DFT results

| Formula | Symmetry | Method | V_0 (MLIP-relaxed structure) [Å³ per atom] | ML-potential energy of formation for structures optimised with the same potential [eV/atom] | ML-potential decomposition energy (negative if stable, all structures relaxed with the same potential) [meV atom⁻¹] |
|---|---|---|---|---|---|
| Ni₅Al₃Si (nickel aluminum silicide) | P6̄2m | the learned potential PET-OMATPES, at its own relaxed structure and not DFT's | 11.60 | -0.489 | 136 |